Si (silicon) [Fd-3m], substitutional Au on the Si site at the 90° Shockley partial dislocation, Burgers vector 1/6⟨112⟩, line along ⟨110⟩, glide plane (111), core structure: glide set, with the single-period reconstruction, one defect per 15.4 Å of line / r2SCAN (remark: not checked against measurements) / ε(+1/0) − E_VBM,bulk at the core 0.12 eV / ε(0/-1) − E_VBM,bulk at the core 0.38 eV / ε(+1/0) − E_VBM in the bulk 0.14 eV / ε(0/-1) − E_VBM in the bulk 0.50 eV
amorphous Ga2O3, O atom (bonded to 3 Ga; 3.34 Å from the defect) at interstitial H (charge -1; as a hydroxyl; nearest metals Ga at 2.3 Å, Ga at 2.3 Å, Ga at 2.4 Å, Ga at 2.5 Å and Ga at 2.9 Å) / r2SCAN (remark: such values missed their lab check; a learned potential made the glass; metals trap two of the electrons; includes a lasting rearrangement of the glass) / C_Q (e²qQ/h) of ¹⁷O 4.26 MHz / quadrupole asymmetry parameter η 0.76
amorphous GaZnO_x (Ga/Zn = 2/1), O atom (neighbours Ga at 1.90 Å (which has 4 O), Ga at 1.94 Å (4 O), Zn at 2.00 Å (4 O); 1.95 Å from the defect) at an O vacancy (charge +2; the missing O was bonded to 2 Ga and 1 Zn; nearest metals Zn at 1.8 Å, Ga at 2.1 Å, Ga at 2.6 Å, Zn at 3.0 Å and Ga at 3.3 Å) / r²SCAN ΔSCF (remark: not checked against measurements; a learned potential made the glass; without the cell's charged background, about 0.2 eV higher per unit of positive charge) / O 1s chemical shift in binding energy, referenced to the average of all O sites in the defect-free film 0.83 eV
O-adsorbed Rh(111) (θ = 5.4 O/nm², initially adsorbate-free surface), reaction H2O(g) → O(surface) + H2(g), cell area 0.75 nm² / rev-vdW-DF2//r²SCAN+rVV10 (remark: r2SCAN+rVV10 missed its lab check; r2SCAN+rVV10's magnetism here may be an artefact) / ΔE_r averaged over coverage from 0 to this value 0.35 eV
hexagonal La2O3 [P-3m1], N on O's site, net spin 1 μB at charge +6 and 0 μB at charge +5, in a metastable form at charge +5 / r2SCAN (remark: it has rearranged away from the named sites; one charge is never the lowest (negative U); an unsure charge correction; one charge would lose its carrier to a band; one vibration describes it poorly; from an extrapolated curve; such barriers missed their lab check, and real ones can be far lower) / Marcus barrier for electron capture in charge state +6 0.92 eV
Zn substituting for Ni at the Σ3 (111)[1-10] symmetric tilt grain boundary in CsCl-type NiAl, one solute atom per 0.57 nm² / PBEsol (remark: not checked against measurements; the fracture surfaces are metastable) / Rice-Wang change in work of separation per solute atom, solute at its most stable site on either fracture surface (negative if embrittling) -0.86 eV
InGaZnO4 (IGZO) [P2/m], complex of a hafnium-on-indium substitution and the fluorine interstitial (Hf_{In}–F_{i}), cation-ordered structure, In site coordinated by 6 O, average distance 2.19 Å, total magnetic moment 1 μB for q = +1 and 0 μB for q = 0, metastable configuration for q = 0 / r2SCAN (remark: such values missed their lab check) / effective harmonic phonon energy of the q = +1 potential energy curve in the +1/0 configuration coordinate diagram 26 meV / E_rel (q = 0, from the q = +1 geometry) 1.51 eV / Huang–Rhys factor on the q = 0 potential energy surface, starting from the q = +1 structure 48 / effective harmonic phonon energy of the q = 0 potential energy curve in the +1/0 configuration coordinate diagram 28 meV
amorphous In-Ga-Zn-O (In:Ga:Zn = 1:3:6), Zn atom (bonded to 4 O; 3.76 Å from the defect) at an O vacancy (charge +2; the missing O was bonded to 1 Ga and 3 Zn; nearest metals Zn at 2.0 Å, Zn at 2.1 Å, Zn at 2.1 Å, Ga at 2.5 Å and Zn at 3.2 Å) / HSE06 on r²SCAN geometries (remark: such values missed their lab check; a learned potential made the glass) / C_Q (e²qQ/h) of ⁶⁷Zn -20.7 MHz
amorphous GaZnO_x (Ga/Zn = 1/1), Ga atom (bonded to 4 O at 1.82 to 1.88 Å) (the higher in coupling of 2 such), defect-free quenched configuration #3 / HSE06 on r²SCAN geometries (remark: such values missed their lab check; a learned potential made the glass) / ⁷¹Ga quadrupolar coupling constant C_Q 14.2 MHz
amorphous In-Ga-Zn-O (In:Ga:Zn = 2:3:1), O atom (neighbours Ga at 1.88 Å (which has 4 O), In at 2.05 Å (5 O), In at 2.36 Å (7 O), In at 2.44 Å (6 O); 2.31 Å from the defect) at an O vacancy (charge +2; the missing O was bonded to 3 In and 1 Ga; nearest metals In at 2.4 Å, In at 2.4 Å, In at 2.5 Å, Ga at 2.6 Å and Ga at 2.6 Å) / r2SCAN (remark: such values missed their lab check; a learned potential made the glass; includes a lasting rearrangement of the glass) / C_Q (e²qQ/h) of ¹⁷O -2.31 MHz / quadrupole asymmetry parameter η 0.86
AlN (aluminum nitride), complex of a magnesium-on-aluminum substitution and an yttrium-on-aluminum substitution (Mg_{Al}–Y_{Al}), charge +1, spin 1, about C1 symmetry, nucleus: Al with 4 N at 1.86 to 1.90 Å, 3.66 Å from the atom with the most spin / DD-PBE0 on HSE06 geometries (remark: the isotropic part lacks core polarization) / isotropic ²⁷Al HFCC -13.4 MHz / ²⁷Al anisotropic hyperfine constant b (A∥ = a + 2b) 0.42 MHz
monoclinic (P21/c) ZrO2 with Ti on 12.5% of the cation sites, clamped to the polar phase's (001) plane at -2% biaxial strain, in its own lowest orientation, one quasi-random Zr28Ti4O64 cell / r²SCAN+rVV10 / mean interatomic distance from Ti to its bonded neighbors 2.004 Å
amorphous HfO2/monolayer WS2 stack, O atom (bonded to 3 Hf at 2.00 to 2.30 Å; 3.5 Å from the defect's centre; 6.7 Å into the amorphous HfO2 from the interface) at an O vacancy (charge +2; 6.2 Å into the amorphous HfO2 from the interface) in a stack / PBEsol ΔSCF on HSE06+D3(BJ) geometries (remark: atoms' shifts narrowly missed their lab check; one small model of the interface; includes a wider rearrangement of the stack) / ΔE_B(O 1s) referenced to the average line position inside the a-HfO2 layer without the defect 0.34 eV / initial-state (IS) core-level shift ΔE_IS of O 1s, with the mean binding energy inside the defect-free amorphous HfO2 taken as zero 0.36 eV / final-state shift ΔE_FS(O 1s) vs. the mean line inside a-HfO2 without the defect -0.02 eV
zinc-blende boron arsenide, molybdenum interstitial (Mo_{i}), 1 × 10²⁰ neutral defects per cubic centimeter / PBEsol (partly with r²SCAN force constants) + T-matrix and Boltzmann transport (remark: the same calculation in r2SCAN missed its lab check; from a small supercell, whose images affect the defect strongly; the force constants are rough) / lattice thermal conductivity κ_L at room temperature for a boundary mean free path of 20 nm 13.4 W/(m K) / lattice thermal conductivity κ_L at room temperature for a boundary mean free path of 100 nm 26.1 W/(m K) / lattice thermal conductivity κ_L at room temperature for a boundary mean free path of 1000 nm 42.3 W/(m K)
baddeleyite-type hafnia, complex of a scandium-on-hafnium substitution and a silicon-on-hafnium substitution (Sc_{Hf}–Si_{Hf}), ground-state configuration in each charge state / DD-r²SCAN (remark: not checked against measurements) / trap level E_t − E_v (-1/-2) 5.31 eV / pressure coefficient of the energy separation from the VBM up to the (-1/-2) level 31 meV/GPa / shift per unit pressure of the (-1/-2) trap depth measured from the conduction band edge, E_C − E_T -23 meV/GPa
ordered In0.5Al0.5P [P-4m2], zinc-on-aluminum substitution (Zn_{Al}) / DD-RSH-CAM (remark: this method missed its lab check) / maximum stable charge state, q_max 0.00 e / lower end of the stable charge-state range -1 e